First-principles data

## decomposition of adsorbed CCHCHCC to adsorbed CHCHC and adsorbed C2 on the Mo(321) surface
RPBE//rev-vdW-DF2 results
remark: not checked against measurements
reaction energy (each species adsorbed separately): -0.39 eV

## decomposition of adsorbed CHCHCHC to adsorbed CHCHC and adsorbed CH on the Ru(0001) surface
optB88-vdW//rev-vdW-DF2 results
remark: not checked against measurements
reaction energy (each species adsorbed separately): -0.03 eV